According to PET-MAD-S 1.6 (machine-learned potential), Rb2AsF5 (space group I4mm) has a bulk modulus B0 of 21 GPa.
According to DFT (PBEsol), ordered CdS0.25Se0.25Te0.5 (space group I-42m, #121) has a calculated minimum direct band gap of 0.434 eV.
At the LAK level, ordered ScTa0.5Nb0.5O4 (space group P-1, #2) shows a directionally averaged hole effective mass (harmonic mean) of 2.636 m0.
According to DFT (PBEsol), YSi2TaO8 (space group I-4, #82) (remark: without LO-TO splitting) has a highest-frequency Γ mode without LO–TO splitting of 861 cm⁻¹.
At the r2SCAN meta-GGA level, Sr3SSe2 (space group Immm) shows a lowest q = 0 optical phonon frequency ν_opt (minus sign if imaginary) of 91.07 cm⁻¹, an isotropic average of the lattice thermal conductivity tensor at 300 K of 7.989 W/(m·K) and a direction-averaged lattice contribution to the thermal conductivity at 300 K with every element isotopically pure of 8.176 W/(m·K).
At the DFT-LDA level, RhLaSi (space group P4/nmm, #129) shows a density of states within about 0.2 eV of the Fermi energy of 0.453 states/eV per atom.
At the HISS level, AlAg2AsS4 (space group P1, #1) (remark: doubtful: this method may have relaxed the cell to another structure than the given one) shows a calculated minimum direct band gap of 3.073 eV.
According to HSE06 hybrid DFT, rutile SnO2 (space group P42/mnm) (+1.2% uniaxial strain along [001]) has a calculated minimum direct band gap of 2.706 eV. Experiment gives unstrained SnO2 (rutile, P42/mnm) a band gap of 3.5 eV.